Computed values

monoclinic In2NP (space group No. 8), Se_P (site 3 of 3), 1 in every 9 substituted by r²SCAN => unit-cell parameter a 14.35 Å, b 3.858 Å, unit-cell edge length c 9.204 Å, average distance from the dopant site to its 4 nearest neighbors 2.662 Å, change in cell volume per atom 1.090 %
trigonal Ta3Nb4N7 (space group No. 156) by vdW-DF3-opt1 => theoretical ε(lowest unoccupied) − ε(highest occupied) 0.000 eV
orthorhombic ScPtZn (space group No. 63), neutral Pt_i, calculated in a cell of 36 atoms by vdW-DF2 => electronic density of states near the Fermi level (within about 0.4 eV) 0.499 states/eV per atom
MnPd4Cu4, (110) film, about 11 Å thick (on the ordered crystal's own axes), with Zn for the outermost Cu by GGA-PBEsol => net spin moment 0.49 μB per atom
cubic yttrium hexaboride (YB6) (space group No. 221), In_Y, 1 in every 8 substituted by HSE => substitution energy 4.11 eV
CaAlSiN3 (space group P21), (100) surface, 4.9 Å film by GGA-PBEsol => theoretical smallest valence-to-conduction band gap at the same k-point 2.098 eV; vs experimental value: bulk CaAlSiN3 (orthorhombic, Cmc21): band gap 4.91 eV
monoclinic La2Pd2Au3 (space group No. 12) by GGA-PBEsol => bulk modulus B 111 GPa
tetragonal Pd2Ni2GeTi (space group No. 99) by r²SCAN => unit-cell parameter a 3.614 Å, unit-cell edge length c 6.389 Å, crystallographic density D_x 8.971 g/cm³, average nearest-neighbor distance ⟨d_NN⟩ 2.440 Å, avg. distance from Pd to its 13 NNs 2.869 Å
Cs3Rb2CuSb2 (space group R-3m), (11-20) surface, 12.5 Å film by HISS (remark: doubtful: it includes the strain energy of another functional's geometry) => surface energy per unit area 0.25 J/m^2
YPdAs, film, in (100) orientation,, ≈14-Å-thick layer with the outermost Y substituted by Lu, indices in the ordered crystal's lattice basis by HSEsol (remark: doubtful: this k-mesh is coarse for a metal) => E_vac − E_F 2.52 eV
monoclinic CaMg2Zn9 (space group No. 12), neutral Ca_Mg, calculated in a cell of 36 atoms by r²SCAN => electronic density of states near the Fermi level (within about 0.4 eV) 0.279 states/eV per atom
monoclinic Ti4CuBi2 (space group No. 15) by r2SCAN+rVV10 => electronic density of states near the Fermi level (within about 0.4 eV) 1.139 states/eV per atom
monoclinic BaTiAs2O8 (space group No. 12), Ge_As, 1 in every 8 substituted by HISS => theoretical max. energy gap near E_F 3.660 eV, theoretical ε(lowest unoccupied) − ε(highest occupied) 3.660 eV, total spin moment per cell 1 Bohr magnetons, maximum site-projected spin moment 0.808 Bohr magnetons
orthorhombic ZrTi3Ta2Ge4 (space group No. 38) by optB88-vdW => formation energy per atom -0.51 eV/atom
BaZnTiSe4 (space group P4/nbm), (100) surface, 12.2 Å film by HSE => CBM depth below vacuum 3.74 eV
tetragonal Cu2CrSe4 (space group No. 121), ultrathin sheet, layer count 1 by r2SCAN+rVV10 => average nearest-neighbor distance ⟨d_NN⟩ 2.288 Å, distance between the outermost atomic planes 2.776 Å, unit-cell parameter a 5.379 Å